Computed values

Within revPBE, a (110)-cut slab of Rh (t ≈ 13 Å, outermost Rh atoms replaced with Ni) is found to have a density of states within about 0.2 eV of the Fermi level of 1.531 states/eV per atom, a spin polarisation near the Fermi level of -16.94 % and a largest spin moment on one atom of 0.597 μB. Within DFT-PBE, a (001) slab of rock-salt YBi [Fm-3m] (9.5 Å thick film) is found to have a density of states within about 0.2 eV of the Fermi level of 0.143 states/eV per atom. Within DFT (r2SCAN), the (110) surface of Li2ZnGe [F-43m] (10.8 Å film) is found to have a density of states within about 0.2 eV of the Fermi level of 0.123 states/eV per atom. Within vdW-DF-cx, a (11-20) slab of intermetallic RuPt [P-6m2] (8.2 Å thick film) is found to have a density of states within about 0.2 eV of the Fermi level of 1.448 states/eV per atom.